HfTaSe4 (P-3m1); optB88-vdW; volume: 24.4 Å³/atom
Ca₂LaYAl₄Si₄ (C2/m); r²SCAN; formation energy: -0.53 eV/atom